HSE06 on r2SCAN geometries predicts that an O atom (bonded to 3 In; 3.61 Å from the defect) at an O vacancy (charge 0; the missing O was bonded to 3 In and 1 Zn; nearest metals In at 1.7 Å, In at 2.1 Å, Zn at 2.4 Å, In at 2.7 Å and Zn at 3.1 Å) in amorphous mixed oxide of indium, gallium and zinc in the atomic proportions 4:2:3 (remark: such values missed their lab check; a learned potential made the glass; it may ionize in a larger cell) has a C_Q(¹⁷O) of 4.67 MHz.
r2SCAN with half a core hole predicts that an O atom (of a hydroxyl; neighbours Zn at 2.07 Å (which has 5 O), Zn at 2.09 Å (5 O), In at 2.26 Å (7 O); H at 0.988 Å; 0.99 Å from the defect) at interstitial H (charge +1; as a hydroxyl; nearest metals Zn at 2.2 Å, Zn at 2.4 Å, Zn at 2.7 Å, In at 2.7 Å and In at 2.9 Å) in am-InGaZnO4 (1 eV broadening, energies calibrated against the measured ZnO peak) (remark: not checked against measurements; a learned potential made the glass) has a peak photoabsorption cross section in the single-peaked O K-edge spectrum of 1.47 Mb.
CCSD(T)//ωB97X-D3(BJ) gives the gas-phase dissociation GaMe2(NSi2H6) → GaMe2 + NSi2H6 (remark: not checked against measurements) a bond dissociation energy (BDE) at 0 K of 4.47 eV.
PBEsol gives tetragonal P42/nmc ZrO2 with Be substituting 3.12% of the cation sites and charge-compensating vacancies on 1.56% of the O sites (fully relaxed, single Zr31BeO63 SQS) (remark: the same calculation in r2SCAN+rVV10 missed its lab check) a ΔE relative to the polar Pca2_1 phase of -6.4 meV per formula unit.
r2SCAN-D4//ωB97X-D3(BJ) gives gaseous SiF3I (name: trifluoroiodosilane) (remark: not checked against measurements) an AEA of 0.89 eV and an anion vertical detachment energy of 2.71 eV.
HSE06 gives carbon replacing silicon complexed with carbon replacing nitrogen in beta-trisilicon tetranitride (charge +2, spin 1/2, on the N site with 3 Si at a mean 1.73 Å, about Cs symmetry, nucleus: Si with 3 N at 1.73 to 1.77 Å and 1 C at 1.95 Å, 1.95 Å from the atom with the most spin) (remark: the isotropic part lacks core polarization) an isotropic hyperfine constant a(²⁹Si) of 48.2 MHz and a b(²⁹Si) (A∥ = a + 2b) of 2.42 MHz.
ωB97M(2)//PBE0-D3(BJ) gives the gas-phase reaction PbH → Pb + H (remark: spin-orbit coupling is treated only roughly) a BDE_298 of 177.2 kJ/mol.
r2SCAN molecular dynamics predicts that one impact of a neutral 15 eV Ar atom on adsorbate-free W(110) (normally incident on a substrate at 0 K, aimed 0.1 Å off the center of the widest hollow among the outermost atoms, along a line 1.57 and 1.73 Å from two top-layer tungsten atoms, depths from the outermost substrate atom, negative on the vacuum side) (remark: one trajectory, not a mean) has a distance from the projectile to the nearest atom at 52.1 fs of 1.92 Å, a distance from the projectile to the nearest atom at 70.2 fs of 2.51 Å, a distance from the projectile to the nearest atom at 82.6 fs of 3.14 Å, a distance from the projectile to the nearest atom at 94.1 fs of 3.74 Å and a distance from the projectile to the nearest atom at 105.5 fs of 4.29 Å.
PW6B95-D3(BJ)//ωB97X-D3(BJ) predicts that an intermediate of the gas-phase reaction MoO2Br2 + Si(NH2)3 → MoO2Br + SiBr(NH2)3 (doublet, with both the old and the new bonds; second reactant: a molecular model of a K centre, which is a threefold Si with an unpaired electron; surface modeled: silicon nitride) (remark: not checked against measurements) has an enthalpy minus the summed enthalpies of the isolated reactants, all at 298 K of -176.5 kJ/mol.
a collision-limit estimate on CCSD(T)//PBE0-D3(BJ) predicts that the gas-phase reaction WF5I → WF5 + I (remark: not checked against measurements) has a log10(k∞,max/s⁻¹) at 200 °C of -0.7, a log10(k∞,max/s⁻¹) at 300 °C of 2.5 and a log10(k∞,max/s⁻¹) at 400 °C of 4.7.
r2SCAN predicts that a substitutional nitrogen impurity (N_O) in amorphous In-Ga-Zn-O of composition In:Ga:Zn = 3:1:1 (averaged across sites) (remark: a learned potential made the glass; not checked against measurements, and a related check on crystals missed) has an incorporation energy of ½N2 into the O vacancy (initial charge 0, final charge -1, Fermi energy at the CBM, negative if exothermic) of 0.81 eV.
optB88-vdW//r2SCAN+rVV10 predicts that the reaction [C4H9O3P]H* + HfCl4 → [C4H9O3P]HfCl3* + HCl at a full inhibitor layer of butylphosphonic acid (bound by BuPO3H2 + OH* → PC4H10O3* + H2O; 4.7 per nm²), less one molecule per cell, on a-Ta2O5 with a surface OH coverage of 4.7 per nm² (surface cell area 1.27 nm²) (remark: not checked against measurements; from a constrained structure, not a true saddle; one patch of a glass that a learned potential made; the products lie above the transition state; the reference layer relaxed to a lower form; the slab has a lower form) has an apparent activation energy relative to the separated reactants of -1.12 eV.
a collision-limit estimate on r2SCAN-D4//PBE0-D3(BJ) predicts that the gas-phase reaction Zr(NMe2)3(OEt) → Zr(NMe2)3 + OEt (remark: not checked against measurements) has a log10(k∞,max/s⁻¹) at 200 °C of -31.3, a log10(k∞,max/s⁻¹) at 300 °C of -22.5 and a log10(k∞,max/s⁻¹) at 400 °C of -16.3.
scalar-relativistic ωB97M-V gives the hydrogen–zirconium neutral-atom pair in isolation (lowest unrestricted SCF solution located) (remark: unlike r2SCAN's) an excess of α over β electrons at an interatomic distance of 1.4 Å of 1 and an excess of α over β electrons at an interatomic distance of 1.5 Å of 1.
r2SCAN+rVV10//rev-vdW-DF2 predicts that the cyclo-CH(CH3)CH2CH2CH2CH2CH2 adsorption structure on Mo(110) (remark: the same calculation in rev-vdW-DF2 missed its lab check on binding energies) has a ΔG_ads (harmonic approximation, 200 °C, 10 Pa) of 0.28 eV, a ΔG_ads (harmonic approximation, 300 °C, 10 Pa) of 0.53 eV and a ΔG_ads (harmonic approximation, 400 °C, 10 Pa) of 0.78 eV.
r2SCAN gives interstitial cobalt in niobium diboride (P6/mmm) (remark: not checked against measurements; the ideal crystal is unstable in this method; it pushes an atom of B off its site) a solution energy of Co relative to bulk Co of 4.59 eV.
RPBE//r2SCAN+rVV10 predicts that the reaction Ru(acac)2(CO)2 → C12H13O6Ru* + H* (by C-H scission; Ru(acac)2(CO)2 = bis(acetylacetonato)dicarbonylruthenium) on pristine C54-TiSi2(001) (surface cell area 1.57 nm²) (remark: not checked against measurements; the slab has a lower form) has an E(adsorbed products) − E(separated reactants) of 0.53 eV.
scalar-relativistic r2SCAN gives the lithium–rhodium neutral-atom pair in isolation (energetically lowest electronic state obtained) an energy of the HOMO with the atoms 0.35 Å apart of -5.52 eV, an energy of the HOMO with the atoms 0.4 Å apart of -5.63 eV, an energy of the HOMO with the atoms 0.45 Å apart of -5.78 eV, an energy of the HOMO with the atoms 0.5 Å apart of -5.92 eV, an energy of the HOMO with the atoms 0.6 Å apart of -6.13 eV and an energy of the HOMO with the atoms 0.7 Å apart of -5.95 eV.
scalar-relativistic r2SCAN gives the lithium–neon neutral-atom pair in isolation (classical trajectories on the repulsive branch of the lowest potential curve found, Li impinging on stationary Ne, laboratory impact energy) (remark: not checked against measurements) a nuclear stopping cross-section εn at an incident energy of 134 eV of 59.9 eV Å², a nuclear stopping cross-section εn at an incident energy of 403 eV of 71.7 eV Å², a nuclear stopping cross-section εn at an incident energy of 1344 eV of 77.0 eV Å² and a nuclear stopping cross-section εn at an incident energy of 4032 eV of 69.8 eV Å².
RPBE//rev-vdW-DF2 gives the dissociation of adsorbed CCCCC into adsorbed CCC and C2 on the Si-terminated (112) surface of tetragonal MoSi2 (remark: not checked against measurements; the surface itself rearranges) a ΔE of reaction with adsorbates at infinite separation of 0.56 eV.
r2SCAN+rVV10 predicts that a free-standing (100) film of 6 cation layers cut from non-polar orthorhombic (Pbcn) HfO2 (indexed on a 4.9 × 5.7 × 5.2 Å cell, with 1 HF taken up on each face per 30 Å² cell) (remark: not checked against measurements) has a tensile (+) or compressive (−) surface stress along the cell's 5.20 Å axis of -2.47 N/m, a tension-positive surface stress at right angles to the cell's 5.20 Å side of -0.30 N/m and an absolute shear surface stress along the 5.20 Å lattice vector of 0.15 N/m.
LAK on r2SCAN geometries gives 7.6×10²⁰ cm⁻³ Bi-doped SiC (polytype 3C, F-43m, Si-site dopant fraction 1.56%) (periodic neutral impurities, r2SCAN lattice of the undoped host, spin-orbit coupling neglected) (remark: not checked against measurements) a Fermi level relative to the conduction band minimum of 0.402 eV.
rev-vdW-DF2 predicts that HF_ads on cobalt (0001) (remark: this method missed its lab check on binding energies) has a ΔG_ads (harmonic approximation, 200 °C, 10 Pa) of 0.72 eV, a ΔG_ads (harmonic approximation, 300 °C, 10 Pa) of 0.90 eV and a ΔG_ads (harmonic approximation, 400 °C, 10 Pa) of 1.07 eV.
r2SCAN+rVV10 predicts that the reaction Si-O + H2O → Si-OH + H-O of one molecule with one Si-O bond in borosilicate glass with an atomic ratio B:Si = 4:15 (modeled as Si30B8O72) (at the saddle point for breaking one 1.62 Å bond between the attacked Si (bonded to 4 O) and the leaving O (bonded to 2 Si, bond angle 149°), selected for its low transition state) (remark: the glass is a bond-switching model) has an imaginary vibrational frequency with the remaining glass atoms frozen of 788 cm⁻¹, a separation between the Si under attack and the departing O of 1.93 Å, a Si–O distance (attacked atom to the molecule's O) of 1.77 Å, a distance between the attacking molecule's oxygen and the transferring hydrogen of 1.15 Å and a leaving O–transferred H separation of 1.27 Å.
rev-vdW-DF2 gives atomic O adsorbed on Ru(0001) precovered with 2.0 tmm per nm² (1.02 nm² cell, tmm: trimethylenemethane) a shortest adsorbate-to-substrate O–Ru bond distance of 2.00 Å.
r2SCAN-D4//ωB97X-D3(BJ) predicts that the gas-phase dissociation Co(SiCl3)(CO) → Co(SiCl3) + CO (remark: not checked against measurements) has a bond dissociation energy (BDE) at 0 K of 1.78 eV.
r2SCAN+rVV10//rev-vdW-DF2 gives CH3NH(ads) → CH3(ads) + NH(ads) on mixed-terminated (Si/Ti) Ti5Si3(0001) (remark: not checked against measurements; run without spin, with rev-vdW-DF2's change with spin added; the program warned about an electronic state) a ΔE of reaction with adsorbates at infinite separation of -2.14 eV.
rev-vdW-DF2 predicts that Nb on Mo's site in free-standing monolayer MoS2 (2H) under 2% biaxial compression (remark: not checked against measurements) has a zero-charge formation energy from bcc Nb and bcc Mo metals of -0.07 eV.
r2SCAN with semicore states gives an O atom (bonded to 2 In, 1 Ga and 1 Zn at 1.96 to 2.30 Å) in amorphous mixed oxide of indium, gallium and zinc in the atomic proportions 2:2:1 (pristine, quenched model 5) (remark: such values missed their lab check; a learned potential made the glass) a C_Q(¹⁷O) of 1.46 MHz.
harmonic transition-state theory on rev-vdW-DF2 predicts that CCHCO* dissociation into CHC* and CO* on Ir(211) (remark: this method missed its lab check on barriers) has a log10 kf(200 °C) in s⁻¹ of 9.6, a log10 kf(300 °C) in s⁻¹ of 10.3, a log10 kf(400 °C) in s⁻¹ of 10.7 and a lg(k_rev/s⁻¹) at 300 °C, site-normalised, unit coverages of -2.3.
r2SCAN+rVV10 predicts that the reaction BCl3 → BCl2* + Cl* on Si(100) (2×1) reconstructed surface with every dimer atom capped by one H (surface cell area 1.18 nm²) (remark: this method missed its lab check on barriers) has an energy barrier with respect to the adsorbed state of 1.90 eV and an apparent activation energy relative to the separated reactants of 1.64 eV.
LAK + Boltzmann transport with a constant relaxation time gives α-LuAlB4 (geometry optimized at the r²SCAN level, axis convention c < a < b) (remark: the same calculation in r2SCAN missed its lab check on Hall coefficients for a constant mean free path; the mean Hall coefficient's sign depends on the scattering that is assumed; so anisotropic that a polycrystal's value can lie far from the mean) a 295 K ordinary Hall coeff. (low field, B along a, − for electrons, + for holes) of 4.29 ×10⁻¹⁰ m³/C, an initial slope dρ_H/dB of the ordinary Hall resistivity for B ∥ b at 295 K (negative if electron-like) of -1.76 ×10⁻¹⁰ m³/C, an ordinary weak-field Hall coefficient at 295 K with the field along the c axis (negative for electron-like carriers) of -7.40 ×10⁻¹⁰ m³/C and a 295 K ordinary Hall coeff. (low field, avg. over directions, − for electrons, + for holes) of -1.62 ×10⁻¹⁰ m³/C.